Calculated properties

## Si: the Si(001) surface with 4 Cl and 2 Si added, structure 4ee9f7
PBEsol results
ΔE vs. initial structure: -0.73 eV

## HfO2: the (−111) surface of monoclinic HfO2 with 1 C, 1 O and 2 H added, structure 25d48f
PBEsol results
ΔE vs. initial structure: -1.41 eV